First-principles data

crystal & system & theory & remark & log10 θ_mol,eq (fractional, non-reactive) at 250 °C \\
\hline
amorphous HfO2 surface with an OH density of 6.7 nm⁻² & (cyclopentadienyl)indium adsorbed on a full inhibitor layer of (dimethylamino)trimethylsilane (bound by SiMe3(NMe2) + H* → SiC3H9* + C2H7N; 2.5 per nm²), cell footprint 1.19 nm², gas pressure set to 10 Pa & transition-state theory on rev-vdW-DF2//r²SCAN+rVV10 & not checked against measurements; one patch of a glass that a learned potential made; with estimated vibrations & -7.8 \\